Relaxed structures from a DFT study of a regular Si-O bond near the interface of nitrided SiO2 on Si(001)

They can include metastable forms and reference structures, such as a clean host or a free molecule. Learned potentials proposed many of the starting structures, and made any amorphous part.

A reaction's end (FH6N9O79Si169), relaxed in r2SCAN:
264
Lattice="12.1738 0 0 0 12.1738 0 0.1774 0.0424 29.7856" pbc="T T T"
O 0.747 5.77 0.127
O 4.863 9.852 0.165
O 7.215 2.594 0.299
Si 10.698 11.725 0.331
Si 1.615 0.291 0.363
Si 4.034 5.386 0.548
Si 8.764 3.05 0.55
O 1.291 3.412 0.636
Si 10.769 7.881 0.591
Si 6.362 10.369 0.606
Si 5.781 1.915 0.659
Si 8.488 6.999 0.725
Si 3.417 9.283 0.72
Si 0.076 6.341 1.554
Si 9.792 1.262 1.73
Si 1.413 2.211 1.743
Si 10.943 9.877 1.804
Si 4.854 3.666 1.897
Si 8.611 4.966 1.879
Si 3.757 7.294 1.871
Si 7.348 8.648 1.901
Si 6.104 0.04 1.998
Si 2.419 10.94 1.964
Si 11.643 1.846 3.097
Si 10.558 5.444 3.086
Si 1.839 6.76 3.119
Si 8.025 0.622 3.214
Si 3.078 2.974 3.247
Si 6.737 4.327 3.192
Si 5.556 7.923 3.24
Si 9.165 9.289 3.242
Si 0.594 10.307 3.243
Si 4.24 11.647 3.296
Si 9.855 7.331 4.442
Si 0.033 0.031 4.527
Si 7.376 2.48 4.531
Si 11.053 3.653 4.519
Si 2.428 4.888 4.482
Si 6.146 6.109 4.596
Si 1.25 8.511 4.583
Si 4.896 9.765 4.566
Si 3.698 1.251 4.686
Si 8.576 11.032 4.656
Si 5.57 1.868 5.948
Si 9.204 3.085 5.887
Si 0.659 4.284 5.909
Si 4.267 5.494 5.878
Si 8.023 6.727 5.865
Si 11.599 7.923 5.916
Si 3.084 9.141 5.926
Si 6.72 10.386 5.937
Si 1.833 0.627 5.951
Si 10.425 11.619 5.957
Si 6.137 0.03 7.305
Si 9.799 1.274 7.284
Si 1.257 2.476 7.29
Si 4.911 3.697 7.277
Si 8.597 4.914 7.26
Si 12.215 6.106 7.277
Si 3.689 7.307 7.274
Si 7.37 8.539 7.251
Si 11.015 9.758 7.283
Si 2.468 10.964 7.285
Si 7.978 0.637 8.636
Si 3.086 3.078 8.647
Si 6.748 4.321 8.62
Si 10.402 5.52 8.648
Si 1.867 6.712 8.645
Si 5.533 7.922 8.614
Si 9.178 9.156 8.632
Si 4.296 11.59 8.639
Si 11.613 1.877 8.653
Si 0.664 10.345 8.655
Si 12.231 0.023 9.975
Si 3.681 1.242 9.991
Si 7.362 2.478 9.962
Si 11.022 3.709 10.005
Si 2.495 4.909 10.028
Si 6.145 6.131 10.018
Si 9.778 7.34 10.017
Si 1.254 8.52 10.028
Si 4.898 9.744 9.982
Si 8.573 10.976 9.992
Si 5.526 1.867 11.301
Si 9.185 3.103 11.324
Si 6.727 10.355 11.326
Si 10.418 11.58 11.327
Si 1.866 0.614 11.362
Si 0.668 4.294 11.385
Si 4.321 5.548 11.401
Si 7.962 6.728 11.4
Si 11.593 7.938 11.397
Si 3.079 9.136 11.382
Si 6.084 0.02 12.63
Si 9.83 1.266 12.619
Si 1.308 2.452 12.716
Si 4.986 3.692 12.686
Si 8.578 4.881 12.749
Si 7.333 8.566 12.744
Si 10.996 9.787 12.745
Si 2.421 10.947 12.743
Si 12.187 6.101 12.758
Si 3.701 7.367 12.814
Si 7.957 0.667 13.86
Si 11.64 1.824 14.036
Si 3.19 3.061 14.02
Si 4.269 11.569 14.028
Si 6.771 4.261 14.128
Si 10.384 5.447 14.149
Si 1.813 6.735 14.123
Si 9.163 9.199 14.084
Si 5.55 7.988 14.189
Si 0.605 10.364 14.185
Si 8.532 11.13 15.303
Si 3.772 1.234 15.381
Si 7.402 2.36 15.374
Si 2.5 4.851 15.358
Si 9.734 7.327 15.4
Si 12.18 0.058 15.524
Si 11.027 3.576 15.484
Si 6.17 6.077 15.5
Si 4.947 9.894 15.545
Si 1.14 8.506 15.573
Si 5.774 1.23 16.63
Si 1.869 0.922 16.717
Si 9.362 2.42 16.679
Si 0.862 3.866 16.7
Si 4.162 5.817 16.697
Si 6.648 11.149 16.718
Si 10.111 12.184 16.698
Si 7.873 7.066 16.782
Si 3.136 8.9 16.757
Si 11.36 8.063 16.896
O 3.773 7.394 17.034
H 10.796 9.439 16.976
O 1.39 2.407 17.265
O 7.159 8.499 17.263
H 5.586 1.797 17.993
O 0.701 4.875 17.969
H 5.271 8.041 17.991
O 2.342 12.153 17.984
O 9.035 3.23 18.114
O 4.221 5.181 18.208
N 9.961 11.365 18.251
N 2.929 9.465 18.423
O 0.395 10.509 18.355
N 7.196 10.819 18.37
O 5.4 8.52 18.835
Si 1.925 10.817 18.801
Si 7.077 9.162 18.916
Si 8.466 6.629 18.996
Si 8.47 11.693 19.11
Si 11.191 10.582 19.208
O 8.192 1.118 19.296
Si 11.216 7.442 19.251
O 8.332 8.205 19.408
Si 8.387 2.711 19.513
Si 0.836 5.178 19.549
O 7.151 5.865 19.555
Si 3.892 8.677 19.616
Si 3.78 5.535 19.732
N 9.999 6.141 19.651
O 0.452 6.755 19.744
O 6.911 3.308 19.877
O 3.583 7.138 19.959
O 2.337 4.881 20.069
N 11.014 9.009 20.054
O 11.903 4.29 20.322
O 1.965 11.05 20.398
O 11.371 11.701 20.392
Si 6.554 4.745 20.543
F 6.678 9.537 20.457
O 8.803 11.187 20.618
Si 10.386 4.768 20.707
O 4.95 4.932 20.671
N 9.399 3.289 20.807
O 3.995 9.577 20.938
Si 10.126 11.682 21.434
Si 2.906 10.584 21.627
Si 10.758 9.008 21.788
O 7.337 4.988 21.942
O 9.877 0.899 22.124
O 10.495 5.34 22.243
O 9.449 8.183 22.244
Si 9.321 2.392 22.32
O 3.502 11.933 22.273
O 10.518 10.491 22.429
O 12.054 8.454 22.596
O 2.159 9.725 22.756
O 7.85 2.225 23.023
O 5.853 0.499 23.081
O 10.372 3.02 23.36
Si 7.05 5.649 23.389
Si 4.314 0.311 23.547
Si 10.989 4.497 23.541
O 5.451 5.539 23.471
O 7.441 7.212 23.539
O 0.423 4.442 23.608
Si 0.954 9.105 23.62
Si 8.749 8.165 23.714
Si 6.992 1.222 23.983
O 2.898 5.243 23.996
O 3.854 1.765 24.139
O 8.397 9.648 24.298
O 7.792 4.777 24.537
O 7.928 0.075 24.577
Si 4.371 5.432 24.636
O 1.455 7.917 24.594
O 0.375 10.269 24.568
Si 1.575 4.643 24.711
H 9.66 7.53 24.66
O 4.143 11.39 24.728
O 10.374 5.051 24.925
O 10.295 11.446 25.085
O 6.184 1.955 25.227
Si 8.74 10.99 25.151
Si 4.626 2.454 25.424
O 1.881 3.295 25.541
O 4.659 4.076 25.478
O 4.507 6.784 25.512
Si 8.974 4.64 25.642
Si 11.668 10.916 25.741
O 1.103 5.655 25.857
O 5.353 9.388 25.881
Si 0.906 7.229 25.954
Si 4.351 10.651 26.134
O 9.054 3.138 26.245
O 11.508 7.451 26.212
Si 5.26 7.864 26.462
O 0.361 12.055 26.486
O 2.971 10.003 26.709
O 8.368 10.756 26.706
O 6.739 7.361 26.79
N 3.771 2.042 26.886
O 8.705 5.643 26.859
O 11.264 9.884 26.911
Si 2.29 2.933 27.069
O 1.699 7.775 27.238
O 9.218 8.191 27.243
O 4.85 11.746 27.238
Si 10.815 8.402 27.314
O 10.797 1.487 27.471
Si 8.145 7.01 27.481
Si 9.393 2.264 27.576
O 1.152 2.026 27.732
Si 2.865 8.742 27.733
Si 12.244 0.846 27.757
N 8.23 1.047 27.842
H 7.265 1.343 27.763
O 4.298 7.966 27.767
Si 4.208 0.844 28.038
O 2.343 4.246 28.044
Si 8.441 11.548 28.117
O 9.536 3.311 28.826
O 11.345 8.082 28.793
O 9.861 11.331 28.895
O 2.946 0.412 28.963
O 5.344 1.479 29.001
O 7.293 10.855 29.022
O 7.929 6.804 29.056
H 5.12 5.627 29.174
O 2.556 9.196 29.24
N 0.212 0.11 29.341
Si 2.093 4.702 29.599

A reaction's end (FH6N9O79Si169), relaxed in HSE06:
264
Lattice="12.1738 0 0 0 12.1738 0 0.1774 0.0424 29.7856" pbc="T T T"
O 0.738 5.752 0.158
O 4.879 9.833 0.187
O 7.219 2.591 0.339
Si 10.706 11.728 0.345
Si 1.618 0.294 0.379
Si 8.767 3.046 0.577
Si 4.022 5.374 0.577
Si 10.767 7.882 0.613
Si 6.371 10.361 0.626
Si 5.784 1.913 0.681
O 1.285 3.399 0.668
Si 8.498 6.987 0.748
Si 3.428 9.273 0.728
Si 0.072 6.338 1.575
Si 9.797 1.258 1.752
Si 1.412 2.201 1.772
Si 10.945 9.879 1.821
Si 4.857 3.66 1.921
Si 8.615 4.959 1.908
Si 3.755 7.287 1.89
Si 7.353 8.638 1.916
Si 6.105 0.033 2.015
Si 2.425 10.932 1.969
Si 11.644 1.839 3.12
Si 10.563 5.441 3.105
Si 1.838 6.756 3.137
Si 8.029 0.613 3.228
Si 6.739 4.321 3.213
Si 3.082 2.966 3.267
Si 5.559 7.915 3.252
Si 9.168 9.285 3.254
Si 0.601 10.301 3.253
Si 4.24 11.64 3.309
Si 0.039 0.022 4.54
Si 7.381 2.471 4.543
Si 11.059 3.649 4.534
Si 2.432 4.883 4.494
Si 9.858 7.328 4.452
Si 6.149 6.104 4.611
Si 1.253 8.507 4.596
Si 4.9 9.758 4.575
Si 3.703 1.242 4.701
Si 8.579 11.025 4.669
Si 9.209 3.079 5.897
Si 0.665 4.277 5.921
Si 4.271 5.487 5.888
Si 8.029 6.722 5.874
Si 11.602 7.918 5.925
Si 3.089 9.133 5.933
Si 6.723 10.378 5.945
Si 1.838 0.618 5.962
Si 5.577 1.859 5.956
Si 10.431 11.61 5.966
Si 6.143 0.021 7.311
Si 9.807 1.268 7.289
Si 1.263 2.468 7.297
Si 4.918 3.69 7.28
Si 8.603 4.908 7.265
Si 0.048 6.101 7.281
Si 3.694 7.301 7.28
Si 7.376 8.533 7.258
Si 11.021 9.752 7.291
Si 2.475 10.955 7.291
Si 7.986 0.628 8.637
Si 3.095 3.07 8.648
Si 6.753 4.314 8.622
Si 10.41 5.515 8.648
Si 1.872 6.707 8.649
Si 5.54 7.914 8.618
Si 9.184 9.149 8.637
Si 4.302 11.579 8.642
Si 11.62 1.869 8.658
Si 0.671 10.336 8.659
Si 3.687 1.232 9.987
Si 7.37 2.469 9.958
Si 11.032 3.705 10.003
Si 2.508 4.902 10.023
Si 6.152 6.123 10.019
Si 9.788 7.334 10.017
Si 1.262 8.513 10.033
Si 4.904 9.734 9.983
Si 8.579 10.969 9.994
Si 0.064 12.187 9.976
Si 5.532 1.855 11.291
Si 9.193 3.097 11.316
Si 6.733 10.346 11.324
Si 10.426 11.569 11.327
Si 1.873 0.605 11.358
Si 0.683 4.289 11.377
Si 4.328 5.543 11.4
Si 7.973 6.721 11.393
Si 11.601 7.931 11.399
Si 3.088 9.126 11.385
Si 9.841 1.261 12.607
Si 6.085 12.185 12.624
Si 1.314 2.445 12.704
Si 4.989 3.677 12.67
Si 8.589 4.874 12.738
Si 12.216 6.095 12.749
Si 7.342 8.556 12.735
Si 10.999 9.777 12.75
Si 2.426 10.94 12.737
Si 3.712 7.359 12.819
Si 7.964 0.662 13.838
Si 11.649 1.817 14.024
Si 3.192 3.056 14.006
Si 4.274 11.558 14.024
Si 6.773 4.251 14.102
Si 10.415 5.422 14.12
Si 1.827 6.736 14.134
Si 9.162 9.184 14.085
Si 5.57 7.98 14.184
Si 0.614 10.356 14.179
Si 7.414 2.357 15.344
Si 8.536 11.134 15.287
Si 3.76 1.226 15.365
Si 2.523 4.844 15.352
Si 9.784 7.296 15.369
Si 12.19 0.054 15.508
Si 11.044 3.565 15.473
Si 6.166 6.051 15.481
Si 4.966 9.884 15.536
Si 1.178 8.525 15.584
Si 5.762 1.274 16.601
Si 1.867 0.918 16.718
Si 9.368 2.408 16.657
Si 0.88 3.864 16.69
Si 4.17 5.828 16.706
Si 7.924 6.978 16.719
Si 6.631 11.219 16.674
Si 10.12 12.181 16.673
Si 3.189 8.896 16.784
Si 11.374 8.085 16.872
H 10.794 9.457 16.923
O 3.714 7.367 17.011
O 7.226 8.482 17.014
O 1.393 2.403 17.256
H 5.584 1.834 17.966
O 0.723 4.879 17.951
O 2.326 12.151 17.986
O 9.03 3.21 18.09
O 4.23 5.176 18.203
N 9.973 11.353 18.222
N 7.199 10.806 18.334
N 3.01 9.494 18.431
O 0.42 10.467 18.374
Si 7.046 9.106 18.516
Si 1.955 10.801 18.801
Si 8.414 6.687 19.012
O 5.571 8.759 19.048
Si 8.485 11.674 19.075
Si 11.189 7.469 19.226
Si 11.198 10.577 19.192
O 8.199 1.099 19.265
O 8.14 8.278 19.394
Si 8.387 2.699 19.491
Si 0.839 5.225 19.522
O 7.157 5.839 19.549
Si 4.063 8.735 19.583
Si 3.812 5.59 19.718
N 9.955 6.206 19.659
O 0.428 6.792 19.698
O 6.912 3.29 19.867
O 3.715 7.196 19.932
N 10.964 9.019 20.035
O 2.342 4.988 20.061
O 11.885 4.347 20.278
O 1.982 11.04 20.398
O 11.356 11.698 20.372
Si 6.551 4.727 20.538
O 8.783 11.162 20.583
Si 10.369 4.799 20.691
O 4.951 4.925 20.657
N 9.394 3.304 20.782
O 4.039 9.616 20.975
Si 10.101 11.68 21.399
Si 2.894 10.585 21.644
H 5.576 9.614 21.726
Si 10.721 9.022 21.773
O 7.326 4.974 21.94
O 9.85 0.907 22.058
F 6.429 9.655 22.106
O 10.497 5.333 22.235
O 9.416 8.2 22.233
Si 9.316 2.398 22.294
O 3.477 11.928 22.309
O 10.484 10.504 22.408
O 12.025 8.482 22.572
O 2.142 9.707 22.75
O 7.859 2.217 23.02
O 5.831 0.531 23.068
O 10.386 3.006 23.324
Si 7.048 5.629 23.391
Si 10.986 4.484 23.53
O 5.449 5.533 23.47
Si 4.309 0.314 23.566
O 0.418 4.443 23.627
O 7.46 7.178 23.563
Si 0.917 9.117 23.609
Si 8.741 8.166 23.716
Si 6.983 1.224 23.974
O 2.896 5.25 24.006
O 3.837 1.756 24.168
O 8.404 9.633 24.337
O 7.778 4.742 24.535
O 0.352 10.296 24.546
O 7.896 0.06 24.571
Si 4.373 5.432 24.636
H 9.69 7.538 24.631
O 1.385 7.928 24.593
Si 1.575 4.652 24.723
O 4.176 11.387 24.744
O 10.352 5.027 24.908
O 10.272 11.458 25.09
O 6.179 1.958 25.217
Si 8.721 10.991 25.163
Si 4.625 2.457 25.433
O 4.657 4.077 25.476
O 4.525 6.785 25.506
O 1.886 3.311 25.559
Si 8.96 4.627 25.641
Si 11.643 10.916 25.734
O 1.115 5.67 25.866
O 5.357 9.387 25.919
Si 0.878 7.235 25.965
Si 4.363 10.655 26.156
O 9.056 3.14 26.272
O 11.483 7.408 26.253
Si 5.253 7.858 26.478
O 0.33 12.039 26.504
O 2.981 10.014 26.723
O 8.361 10.779 26.723
O 8.685 5.644 26.842
O 6.718 7.353 26.846
N 3.78 2.057 26.905
O 11.243 9.856 26.877
Si 2.291 2.935 27.082
O 1.671 7.814 27.231
O 9.199 8.181 27.259
Si 10.794 8.391 27.327
O 4.843 11.758 27.258
O 10.803 1.505 27.498
Si 8.136 6.995 27.501
Si 9.398 2.273 27.604
O 1.161 2.005 27.72
Si 2.856 8.749 27.736
Si 12.241 0.842 27.77
H 7.275 1.351 27.81
O 4.267 7.943 27.762
N 8.239 1.056 27.877
Si 4.211 0.86 28.057
O 2.329 4.231 28.077
Si 8.45 11.556 28.138
O 11.319 8.108 28.814
O 9.534 3.314 28.855
O 9.873 11.339 28.908
O 2.953 0.437 28.99
O 5.348 1.489 29.021
O 7.958 6.769 29.076
O 7.314 10.859 29.055
H 5.102 5.619 29.2
O 2.57 9.193 29.248
N 0.217 0.116 29.357
Si 2.082 4.686 29.63

A reaction's end (FH6N9O79Si169), relaxed in HSE06:
264
Lattice="12.1738 0 0 0 12.1738 0 0.1774 0.0424 29.7856" pbc="T T T"
O 0.739 5.753 0.158
O 4.878 9.838 0.187
O 7.216 2.591 0.332
Si 10.704 11.735 0.342
Si 1.616 0.297 0.374
Si 8.763 3.048 0.571
Si 4.023 5.379 0.576
Si 10.769 7.882 0.614
Si 6.371 10.367 0.624
Si 5.781 1.914 0.675
O 1.289 3.4 0.662
Si 8.498 6.993 0.748
Si 3.428 9.277 0.731
Si 0.073 6.339 1.576
Si 9.794 1.263 1.749
Si 1.412 2.204 1.769
Si 10.944 9.884 1.817
Si 4.856 3.663 1.917
Si 8.613 4.962 1.902
Si 3.755 7.291 1.891
Si 7.352 8.643 1.915
Si 6.103 0.038 2.013
Si 2.422 10.937 1.967
Si 11.642 1.844 3.117
Si 10.56 5.443 3.102
Si 1.838 6.76 3.137
Si 8.027 0.618 3.226
Si 6.738 4.324 3.209
Si 3.081 2.97 3.265
Si 5.559 7.92 3.252
Si 9.168 9.29 3.252
Si 0.598 10.306 3.251
Si 4.238 11.645 3.307
Si 9.856 7.332 4.449
Si 0.035 0.027 4.538
Si 7.378 2.477 4.542
Si 11.056 3.652 4.533
Si 2.43 4.887 4.494
Si 6.148 6.107 4.609
Si 1.25 8.512 4.595
Si 4.897 9.763 4.574
Si 3.7 1.246 4.699
Si 8.577 11.03 4.667
Si 9.206 3.084 5.896
Si 0.663 4.282 5.92
Si 4.269 5.492 5.887
Si 8.027 6.726 5.872
Si 11.599 7.922 5.924
Si 3.087 9.139 5.933
Si 6.72 10.384 5.943
Si 1.835 0.623 5.961
Si 5.573 1.865 5.956
Si 10.428 11.616 5.965
Si 6.139 0.027 7.31
Si 9.803 1.272 7.288
Si 1.26 2.473 7.297
Si 4.913 3.695 7.281
Si 8.599 4.912 7.264
Si 0.044 6.105 7.281
Si 3.691 7.305 7.279
Si 7.372 8.537 7.255
Si 11.017 9.756 7.289
Si 2.471 10.961 7.29
Si 7.982 0.635 8.638
Si 6.75 4.319 8.621
Si 10.405 5.519 8.649
Si 1.869 6.71 8.647
Si 5.536 7.919 8.616
Si 9.179 9.153 8.634
Si 4.299 11.587 8.642
Si 11.616 1.875 8.656
Si 3.089 3.075 8.651
Si 0.667 10.342 8.657
Si 0.061 0.02 9.973
Si 3.685 1.239 9.991
Si 7.365 2.476 9.961
Si 11.025 3.708 10.005
Si 2.498 4.907 10.028
Si 6.146 6.128 10.018
Si 9.779 7.338 10.016
Si 1.257 8.516 10.028
Si 4.9 9.741 9.981
Si 8.575 10.974 9.991
Si 5.53 1.865 11.298
Si 9.188 3.102 11.32
Si 6.729 10.352 11.321
Si 10.422 11.577 11.321
Si 1.869 0.611 11.359
Si 0.671 4.293 11.383
Si 4.323 5.546 11.398
Si 7.964 6.726 11.396
Si 11.595 7.934 11.392
Si 3.081 9.133 11.378
Si 6.087 0.017 12.623
Si 9.834 1.263 12.608
Si 1.312 2.45 12.709
Si 4.99 3.69 12.681
Si 8.58 4.879 12.744
Si 7.335 8.564 12.736
Si 10.999 9.784 12.737
Si 2.423 10.943 12.736
Si 12.186 6.099 12.753
Si 3.702 7.365 12.809
Si 7.962 0.664 13.847
Si 11.642 1.821 14.022
Si 3.194 3.058 14.012
Si 4.272 11.565 14.017
Si 6.775 4.259 14.122
Si 10.385 5.445 14.144
Si 1.813 6.734 14.114
Si 9.166 9.195 14.072
Si 5.553 7.986 14.179
Si 0.608 10.36 14.174
Si 2.501 4.85 15.344
Si 8.54 11.128 15.286
Si 3.775 1.226 15.369
Si 7.406 2.352 15.359
Si 9.734 7.329 15.393
Si 12.184 0.057 15.507
Si 11.028 3.568 15.469
Si 6.174 6.08 15.489
Si 4.952 9.89 15.531
Si 1.141 8.505 15.565
Si 5.78 1.215 16.606
Si 1.87 0.917 16.704
Si 9.364 2.41 16.665
Si 0.863 3.858 16.683
Si 4.163 5.822 16.68
Si 3.14 8.902 16.748
Si 6.658 11.14 16.695
Si 10.117 12.182 16.68
Si 7.873 7.071 16.777
Si 11.356 8.075 16.885
O 3.782 7.399 17.015
H 10.797 9.454 16.956
O 1.392 2.401 17.242
O 7.156 8.5 17.256
O 0.699 4.864 17.95
H 5.591 1.782 17.968
H 5.268 8.062 17.977
O 2.334 12.148 17.97
O 9.038 3.22 18.097
O 4.216 5.183 18.187
N 9.972 11.367 18.232
N 7.209 10.819 18.345
N 2.933 9.466 18.412
O 0.401 10.493 18.355
O 5.397 8.535 18.82
Si 1.928 10.816 18.795
Si 7.074 9.167 18.901
Si 8.463 6.629 18.989
Si 8.481 11.696 19.085
Si 11.207 7.443 19.238
Si 11.191 10.576 19.194
O 8.202 1.117 19.274
O 8.312 8.198 19.406
Si 8.391 2.709 19.497
Si 0.832 5.179 19.525
O 7.164 5.841 19.543
N 9.998 6.144 19.641
Si 3.892 8.677 19.605
Si 3.781 5.534 19.711
O 0.445 6.753 19.713
O 6.915 3.296 19.868
O 3.595 7.136 19.94
O 2.334 4.89 20.046
N 11.003 9.007 20.043
O 11.901 4.293 20.299
F 6.674 9.56 20.435
O 1.981 11.055 20.389
O 11.38 11.695 20.373
Si 6.554 4.733 20.532
O 4.95 4.924 20.643
O 8.815 11.193 20.591
Si 10.389 4.769 20.695
N 9.397 3.294 20.794
O 3.983 9.563 20.936
Si 10.133 11.688 21.408
Si 2.905 10.578 21.625
Si 10.749 9.019 21.778
O 7.32 4.98 21.938
O 9.891 0.908 22.087
O 10.51 5.329 22.232
O 9.446 8.198 22.249
Si 9.326 2.391 22.304
O 3.507 11.917 22.282
O 10.511 10.502 22.409
O 12.047 8.475 22.585
O 2.148 9.727 22.752
O 7.863 2.207 23.016
O 5.85 0.501 23.077
O 10.377 3.014 23.343
Si 7.044 5.649 23.382
Si 10.989 4.489 23.535
O 5.446 5.552 23.465
O 7.449 7.206 23.53
Si 4.318 0.299 23.553
O 0.421 4.441 23.629
Si 0.938 9.12 23.616
Si 8.745 8.172 23.715
Si 6.991 1.219 23.977
O 2.897 5.256 24.005
O 3.848 1.745 24.151
O 8.382 9.646 24.311
O 7.78 4.775 24.532
O 7.914 0.068 24.582
Si 4.374 5.434 24.634
O 1.417 7.932 24.599
O 0.366 10.288 24.561
Si 1.577 4.654 24.722
H 9.661 7.542 24.66
O 4.165 11.379 24.736
O 10.355 5.043 24.909
O 10.279 11.435 25.09
O 6.181 1.956 25.213
Si 8.725 10.988 25.162
Si 4.625 2.451 25.421
O 4.661 4.071 25.459
O 4.529 6.777 25.519
O 1.894 3.313 25.555
Si 8.961 4.64 25.638
Si 11.653 10.912 25.743
O 1.113 5.67 25.864
O 5.353 9.386 25.909
Si 0.892 7.239 25.963
Si 4.356 10.653 26.149
O 11.496 7.428 26.241
O 9.05 3.15 26.264
Si 5.257 7.86 26.479
O 0.332 12.049 26.501
O 2.978 10.01 26.723
O 8.363 10.77 26.721
O 8.689 5.65 26.846
O 6.729 7.367 26.838
N 3.78 2.056 26.895
O 11.259 9.865 26.9
Si 2.295 2.938 27.079
O 1.682 7.803 27.238
O 4.839 11.757 27.248
O 9.212 8.186 27.257
Si 10.807 8.394 27.33
O 10.802 1.514 27.489
Si 8.143 7.005 27.5
Si 9.394 2.278 27.593
O 1.16 2.015 27.717
Si 2.861 8.748 27.74
Si 12.239 0.852 27.766
H 7.273 1.351 27.787
O 4.278 7.951 27.768
N 8.237 1.056 27.86
Si 4.209 0.859 28.05
O 2.336 4.234 28.074
Si 8.448 11.558 28.133
O 9.529 3.316 28.848
O 11.327 8.094 28.815
O 9.87 11.347 28.905
O 2.95 0.439 28.982
O 5.344 1.487 29.016
O 7.958 6.782 29.075
O 7.311 10.865 29.051
H 5.104 5.626 29.2
O 2.571 9.194 29.25
N 0.213 0.124 29.353
Si 2.084 4.69 29.627
